Simulation summary

DD-PBE0 run on peroxo species hosting self-trapped holes (charge state +2) in the amorphous phase of InGaZnO4, on atoms within a few Å of an O site at the top of the valence band, originally bonded to Zn at 1.91 Å, In at 2.04 Å, In at 2.10 Å (remark: a learned potential made the glass; not checked against measurements, and a related check on crystals missed; a single hole may be bound too weakly; one site in one model) finished: U_eff = -0.60 eV
HSE06 (relaxed in HSE06) run on substitutional nitrogen impurity (N_O) in amorphous In-Ga-Zn-O of composition In:Ga:Zn = 2:1:2, at an O site originally bonded to Zn at 1.98 Å, In at 2.08 Å, In at 2.09 Å (remark: a learned potential made the glass; not checked against measurements, and a related check on crystals missed; one site in one model) finished: U_eff = 0.36 eV
DD-PBE0 run on self-trapped holes (a peroxide at charge +2) in amorphous In-Ga oxide (In:Ga = 3:1), on atoms within a few Å of an O site at the top of the valence band, originally bonded to Ga at 1.82 Å, In at 2.06 Å, In at 2.10 Å (remark: a learned potential made the glass; not checked against measurements, and a related check on crystals missed; a single hole may be bound too weakly; one site in one model; includes a lasting rearrangement of the glass) finished: U_eff = -0.92 eV
HSE06 run on a-In-Ga-Zn-O (In:Ga:Zn = 1:3:2) containing an O_i defect, at a site where it rests at charge 0 as a peroxide ion, with O bonded to Zn at 2.06 Å, In at 2.16 Å, Zn at 2.17 Å, and O bonded to Zn at 1.94 Å, Zn at 1.99 Å (remark: a learned potential made the glass; not checked against measurements, and a related check on crystals missed; a single hole may be bound too weakly; one site in one model) finished: U_eff = -0.38 eV